{"compound": "PtKRbF6", "space_group": "P312", "method": "SOGGA", "remark": "without LO-TO splitting", "ω_max(Γ) [cm⁻¹]": 580}
{"compound": "GaIn5As2Sb4", "space_group": "P3m1", "method": "PBEsol", "remark": "without LO-TO splitting", "ω_max(Γ) [cm⁻¹]": 237}
{"compound": "L12 HfPt3", "space_group": "Pm-3m", "method": "HSE06", "remark": "without LO-TO splitting", "ω_max(Γ) [cm⁻¹]": 167}
{"compound": "Pt2HfO6", "space_group": "P-31m", "method": "r2SCAN", "remark": "without LO-TO splitting", "ω_max(Γ) [cm⁻¹]": 759}
{"compound": "In2GeS", "space_group": "R-3m", "method": "LDA", "remark": "without LO-TO splitting", "ω_max(Γ) [cm⁻¹]": 166}
{"compound": "SrMgZnSi2", "space_group": "I-4m2", "method": "HSE06", "remark": "without LO-TO splitting", "ω_max(Γ) [cm⁻¹]": 406}
{"compound": "SnMg2GeAs4", "space_group": "I-4", "system": "using the Cd2SnGeAs4 cell parameters", "method": "PBEsol", "remark": "without LO-TO splitting", "ω_max(Γ) [cm⁻¹]": 287}
{"compound": "tungsten diarsenide", "space_group": "C2/m", "system": "+1.2% isotropic strain within the (010) plane", "method": "r2SCAN", "remark": "without LO-TO splitting", "ω_max(Γ) [cm⁻¹]": 277}
{"compound": "OsBeSi", "space_group": "I4mm", "method": "PBEsol", "remark": "without LO-TO splitting", "ω_max(Γ) [cm⁻¹]": 581}
{"compound": "Bi4Te3S3", "space_group": "Pmn2_1", "method": "PET-OMAD-S+D3(BJ) (machine-learned potential)", "remark": "without LO-TO splitting", "ω_max(Γ) [cm⁻¹]": 255}
{"compound": "Hf2SSe3", "space_group": "Pm", "method": "rVV10", "remark": "without LO-TO splitting", "ω_max(Γ) [cm⁻¹]": 281}
{"compound": "In4N2S2Se", "space_group": "C2/m", "method": "PET-OMat-S (machine-learned potential)", "remark": "without LO-TO splitting", "ω_max(Γ) [cm⁻¹]": 621}